DFT results

We ran r2SCAN ΔSCF on an In atom (with a share of the trapped electrons; neighbours O at 2.16, 2.18, 2.18 and 2.34 Å; nearest metal Zn at 2.57 Å; 2.91 Å from the defect) at interstitial H (charge -1; as a hydroxyl; nearest metals Ga at 2.4 Å, Zn at 2.5 Å, Ga at 2.7 Å, In at 2.9 Å and Zn at 3.0 Å) in low-density a-InGaZnO₄ (ρ = 5.53 g/cm³) (remark: not checked against measurements; a learned potential made the glass; metals trap two of the electrons, and in HSE06 such forms are almost never as stable as charge +1; includes a lasting rearrangement of the glass; without the cell's charged background, about 0.2 eV higher per unit of positive charge) and found that its core-level In 3d binding-energy shift (relative to its element's mean in the defect-free film) is -0.72 eV.